| Compound | Space group | Case | Functional | Remark | Energy relative to the ordered P21/c structure [meV/atom] |
|---|---|---|---|---|---|
| CaMgO₄ | R3̄ | P-1 order with 50% unlike pairs | LDA | doubtful: it includes the strain energy of another functional's geometry | 27.77 |